{"compound": "diamond cubic Si", "space_group": "Fd-3m", "system": "interstitial Cd, charge +1, spin 1/2, about Td symmetry, nucleus: Si with 4 Si at 2.36 Å, 7.08 Å from the atom with the most spin, mean of 4 alike", "method": "DFT-HSE06", "remark": "this charge is never the stable one; probably depends on the cell's size; the isotropic part lacks core polarization", "eigenvalue of A(²⁹Si) closest to zero [MHz]": -4.32, "middle principal silicon-29 HFC value by magnitude [MHz]": -4.32, "²⁹Si principal hyperfine coupling constant of largest magnitude [MHz]": -4.35}
{"compound": "bare Rh(111)", "system": "C atom (bonded to 2 H, and to 3 Rh of the surface) of intact adsorbed CH2, coverage 1.01 per nm²", "method": "r2SCAN+rVV10", "remark": "at best metastable, as a reacted form is lower", "d_min(C–H) [Å]": 1.10, "maximum bond distance r_max(C–H) [Å]": 1.21, "shortest adsorbate–surface C–Rh distance [Å]": 2.00, "longest C–Rh bond length to the surface [Å]": 2.16, "height z (z = 0 at the top heavy atom of the adsorbate-free surface) [Å]": 1.4}
{"compound": "alpha-quartz SiO2", "space_group": "P3221", "system": "Pt on Si's site, net spin 1 μB at charge -3 and 0 μB at charge -4", "method": "DFT-HSE06", "remark": "one charge is never the lowest (negative U); an unsure charge correction; such energies were too low in their lab check", "vertical defect-to-conduction-band transition energy, initial charge -4 [eV]": 2.07, "vertical emission energy for radiative capture of a hole by the defect in charge state -4 [eV]": 5.75}
{"compound": "InGaZnO4 with an amorphous structure", "system": "In atom (with a share of the trapped electrons; neighbours O at 2.08, 2.09 and 2.20 Å; nearest metal In at 2.75 Å; 2.76 Å from the defect) at interstitial H (charge -1; as a hydroxyl; nearest metals Zn at 2.4 Å, Ga at 2.4 Å, Zn at 2.5 Å, In at 2.7 Å and In at 2.8 Å)", "method": "LAK on r2SCAN geometries", "remark": "such values missed their lab check, which had only other elements; a learned potential made the glass; metals trap two of the electrons, and in HSE06 such forms are almost never as stable as charge +1; the sign means little, as η is near 1", "¹¹⁵In NMR quadrupolar coupling parameter C_Q [MHz]": 308, "η (EFG)": 0.93}
{"compound": "one Li atom on free-standing pristine monolayer 1T-PtSe2", "system": "at the transition state for passing through", "method": "r2SCAN+rVV10", "energy cost of deforming the sheet [eV]": 2.43}
{"compound": "NiAl", "space_group": "No. 221", "system": "free-standing wire, 0.91 nm across and running along [100],, 16 atoms per repeat, as Al8Ni8", "method": "DFT-r2SCAN", "remark": "magnetic here, unlike the bulk, perhaps spuriously; functionals differ widely on its moments", "Fermi-level DOS per atom [states/(eV atom)]": 0.519}
{"compound": "gas-phase oxidative addition Ir(EtCp) + H2O → IrH(EtCp)(OH)", "method": "ωB97M-V//ωB97X-D3(BJ)", "Eckart tunnelling correction κ at 100 °C for the highest transition state in the singlet channel": 1, "Eckart tunnelling correction κ at 200 °C for the highest transition state in the singlet channel": 1, "Eckart tunnelling correction κ at 300 °C for the highest transition state in the singlet channel": 1, "Eckart tunnelling correction κ at 400 °C for the highest transition state in the singlet channel": 1}
{"compound": "amorphous TiO2 with 4.1 OH per nm²", "system": "reaction C4H9S* + H2O → BuSH + OH* at a full inhibitor layer of butanethiol (bound by BuSH + OH* → C4H9S* + H2O; 2.7 per nm²), 1.46 nm² cell", "method": "r2SCAN+rVV10", "remark": "one patch of a glass that a learned potential made", "O–Ti bond length of the newly formed bond in the product [Å]": 1.81}
{"compound": "V2N", "space_group": "No. 162", "method": "PBEsol on r2SCAN geometries", "ΔE_f [eV atom⁻¹]": -1.12, "expt.": "formation enthalpy = -264.5 kJ/mol (298 K)"}
{"compound": "bcc Nb", "system": "Mn–vacancy pair, in the lowest form on its migration path", "method": "DFT-r2SCAN", "remark": "the same calculation in PBEsol missed its lab check", "lowest eigenvalue of the elastic dipole tensor (positive for lattice expansion) [eV]": -13.8, "intermediate eigenvalue of the elastic dipole tensor (positive for lattice expansion) [eV]": -13.8, "largest eigenvalue of the defect force-dipole tensor (positive when the defect expands the lattice) [eV]": -11.3}
{"compound": "Hf(NMe2)4 adsorbed on TiN(111), with a full layer of O in the places of the next N", "system": "coverage 0.68 per nm², intact", "method": "r2SCAN+rVV10", "remark": "not checked against measurements; an idealized termination; a bond of the surface opens", "ΔE_ads (negative means binding) [eV]": -1.96}
{"compound": "gaseous ZrCpH3", "system": "name: (cyclopentadienyl)trihydridozirconium", "method": "binary-encounter-Bethe (BEB) theory on Hartree-Fock orbitals with an ωB97M-V threshold", "remark": "not checked against measurements; Hartree-Fock's electronic state may differ from DFT's", "k_ion (Maxwellian electrons, k_BT = 2 eV) [m³/s]": 5.5e-16, "k_ion (Maxwellian electrons, k_BT = 3 eV) [m³/s]": 4.2e-15, "k_ion (Maxwellian electrons, k_BT = 5 eV) [m³/s]": 2.5e-14, "k_ion (Maxwellian electrons, k_BT = 10 eV) [m³/s]": 1.2e-13}
{"compound": "clean Ru(0001) vs. methylated amorphous SiO2 as a proxy for SiOCH, with Si-CH3 and OH densities of 2.8 and 1.4 nm⁻²", "system": "initial uptake of bis(ethylcyclopentadienyl)ruthenium after the inhibitor acetylacetone (enol) (100 Pa; a layer with a one-molecule gap in each cell wherever it stays), precursor at 10 Pa", "method": "transition-state theory on r2SCAN+rVV10 (no better than guessing on published processes)", "remark": "this method missed its lab check on sticking probabilities; first steps on ideal surfaces, not a film's selectivity; one patch of a glass that a learned potential made; the limits are for a further step that takes 1 s or no time; the slab may have a lower form; this approach missed its lab check on selectivity; uptake on Ru(0001) may be too high; uptake on SiOCH may be too high", "lower bound on log10 of the ratio of uptake rates, Ru(0001) to SiOCH, at 150 °C": 18.8, "maximum log10 ratio of uptake rates, Ru(0001) over SiOCH, at 150 °C (upper bound)": 22.8}
{"compound": "bare m-HfO2(-111) surface", "system": "surface Hf atom (bonded to 6 O, and to N of the adsorbate; 1.2 Å below the adsorbate-free surface's top heavy atom) beside reacted SiMe2(NMe2)2 (split into C4H12NSi (on Hf and O) and C2H6N (on Hf)), coverage 0.76 per nm²", "method": "r2SCAN ΔSCF on r2SCAN+rVV10 geometries", "remark": "its lab check passed, but had no case like this; other products may be lower; less sure for a transition metal in a compound", "binding energy offset of the hafnium 4f7/2 photoemission peak from the substrate's own peak [eV]": -0.54, "Hf 4f7/2 core-level shift excluding final-state screening, relative to the same line of the substrate [eV]": -0.53, "final-state relaxation term in BE(Hf 4f7/2) − BE(substrate Hf 4f7/2) [eV]": -0.01}
{"compound": "bare ruthenium(0001)", "system": "reaction [C4H4S]* + Ru(tmm)(CO)3 → [C4H4S]Ru(tmm)(CO)2* + CO (Ru(tmm)(CO)3 = tricarbonyl(trimethylenemethane)ruthenium) at a full inhibitor layer of thiophene (bound by thiophene → C4H4S*; 2.5 per nm²), less one molecule per cell,, 1.57 nm² cell", "method": "r2SCAN+rVV10", "remark": "not checked against measurements; other bonds change too", "energy change of reaction from isolated reactants to adsorbed products [eV]": -2.93, "reaction energy from the separated reactants to the separated products [eV]": -1.58}
{"compound": "O on S's site beside a vacancy of S in the same plane in free-standing monolayer 2H-MoS2", "method": "rev-vdW-DF2", "equilibrium charge state at midgap [e]": 0.00}
{"compound": "gaseous AuCl(PMe3)", "system": "name: chloro(trimethylphosphine)gold", "method": "binary-encounter-Bethe (BEB) theory on Hartree-Fock orbitals with an ωB97M-V threshold", "remark": "not checked against measurements; Hartree-Fock's electronic state may differ from DFT's", "total electron-impact ionization cross section at the peak [Å²]": 20.9, "electron energy at the ionization cross section maximum [eV]": 72}
{"compound": "one F atom replacing one O atom in amorphous In-Zn oxide (In:Zn atomic ratio 1:5)", "system": "at an O site originally bonded to Zn at 1.94 Å, In at 2.09 Å, In at 2.25 Å", "method": "DFT-HSE06", "remark": "a learned potential made the glass; not checked against measurements; one site in one model; may include the glass's own relaxation; includes a lasting rearrangement of the glass", "(+1/−1) thermodynamic transition level below the conduction band edge [eV]": -1.17}
{"compound": "gas-phase dissociation i-C3F7OCH3⁺ → i-C3F7 + OCH3⁺ (rearranged)", "system": "parent molecule: heptafluoroisopropyl methyl ether", "method": "ωB97M-V//ωB97X-D3(BJ)", "remark": "not checked against measurements", "ΔE of dissociation at 0 K [eV]": 0.21}
{"compound": "Hf0.25Zr0.75O2 in the tetragonal P42/nmc structure with Y replacing 12.5% of the cations, charge-balanced by vacancies on 3.12% of the O sites", "system": "stress-free, one quasi-random Zr21Hf7Y4O62 cell", "method": "r2SCAN+rVV10", "remark": "not checked against measurements; the tetragonal cell is distorted, and is tetragonal only on average", "average ion-clamped dielectric constant ε_∞": 4.86}
{"compound": "CaZnSn", "space_group": "No. 186", "system": "r2SCAN structure", "method": "DFT-HSE06", "average Fermi velocity [×10⁵ m/s]": 6.11}
{"compound": "gas-phase reaction e + Mo(C2H4)(CO) → C2H4⁺ + Mo(CO) + 2e", "method": "ωB97M-V//ωB97X-D3(BJ)", "remark": "not checked against measurements; a ground state's spin is unsure", "thermodynamic threshold energy at 0 K [eV]": 11.75}
{"compound": "gaseous [ZnBr2]2", "system": "name: zinc dibromide dimer", "method": "binary-encounter-Bethe (BEB) theory on Hartree-Fock orbitals with an ωB97M-V threshold", "remark": "not checked against measurements", "electron-impact total ionization cross section (TICS) at 12 eV [Å²]": 0.549, "electron-impact total ionization cross section (TICS) at 15 eV [Å²]": 3.37, "electron-impact total ionization cross section (TICS) at 20 eV [Å²]": 8.30, "electron-impact total ionization cross section (TICS) at 30 eV [Å²]": 14.2, "electron-impact total ionization cross section (TICS) at 50 eV [Å²]": 18.7, "electron-impact total ionization cross section (TICS) at 70 eV [Å²]": 19.4}
{"compound": "As(NMe2)3 adsorbed on hydroxylated α-Al2O3(0001), with 15.3 bridging OH per nm²", "system": "coverage 0.73 per nm², intact", "method": "rev-vdW-DF2//r2SCAN+rVV10", "remark": "not checked against measurements", "ΔE_ads (negative means binding) [eV]": -0.72}
{"compound": "gaseous ZnPh⁺", "system": "cation of: phenylzinc", "method": "ωB97M-V//ωB97X-D3(BJ)", "2S+1 (ground state)": 1}
{"compound": "the transition state for diffusion of N into the Si-terminated C54-TiSi2(111) surface", "system": "axes a < b < c, 1.5 N atoms/nm², between its most stable site on the surface and that up to 2.15 Å deep", "method": "rev-vdW-DF2", "remark": "the clean surface is partly reconstructed", "largest atomic displacement in the host lattice [Å]": 0.56, "strain energy in the host matrix [eV]": 0.80}
{"compound": "amorphous In-Ga-Zn oxide (In:Ga:Zn = 3:1:2)", "system": "Zn atom (bonded to 4 O at 1.95 to 2.12 Å), defect-free, quenched sample 3", "method": "LAK on r2SCAN geometries", "remark": "such values missed their lab check; a learned potential made the glass", "⁶⁷Zn quadrupolar coupling constant C_Q [MHz]": 34.8}
{"compound": "Ni(CH2CHCH2)(CH2CHCH) adsorbed on NiSi(111) exposing both Ni and Si atoms", "method": "rev-vdW-DF2", "remark": "this method missed its lab check", "energy of formation from Ni(s), CH4(g) and H2(g) [eV]": 4.01}
{"compound": "polar o-Hf0.5Zr0.5O2 with 6.25% of the cations replaced by Sr and 3.12% of the O sites left vacant as compensation", "system": "stress-free, one quasi-random Hf15Zr15Sr2O62 cell, single domain, axis 1 the long one and 3 along the polarization as counted from fluorite", "method": "r2SCAN+rVV10", "remark": "not checked against measurements", "elastic modulus C44 [GPa]": 87, "elastic modulus C55 [GPa]": 78, "elastic modulus C66 [GPa]": 105}
{"compound": "TiO(C2H3O2)(H2O)4⁺ (aq)", "system": "distorted pentagonal bipyramidal, singlet, ligand bound by 2 carboxyl O; ligand, in any protonation state: acetate", "method": "B3LYP-D4/C-PCM with no outer waters", "largest harmonic vibrational wave number ν̃ [cm-1]": 3839}
{"compound": "beta-Ga2O3", "space_group": "C2/m", "system": "Se on O's site, threefold (two octahedral Ga neighbors) O site, neutral, 1e20 defects/cm³", "method": "r2SCAN + T-matrix and Boltzmann transport", "remark": "this method missed its lab check; the longest shear waves are probably too slow", "average phonon-defect scattering rate at 1 THz due to the mass difference only [ns⁻¹]": 0.068}
{"compound": "bixbyite In2O3", "space_group": "No. 206", "system": "Ge-for-In substitution, in its lowest form at each charge", "method": "DFT-r2SCAN", "remark": "not checked against measurements", "relaxation volume (charge state +1, electron reservoir at the VBM) [Å3]": -10.2, "relaxation volume at charge +1, Fermi level at the bottom of the conduction band [Å3]": -4.8, "strain derivative of the defect formation energy, dE_f/dε, for biaxial tension in the (001) plane, q = +1, E_F at the VBM [meV/%]": 108, "dE_f/dε for uniaxial stress ∥ [110] (ε > 0 in tension, q = +1, E_F = E_VBM, min. over orientations) [meV/%]": 19, "max ∂E_form/∂ε for [110] uniaxial stress, tension positive, maximum taken over orientations, charge state q = +1, ε_F = VBM [meV/%]": 54}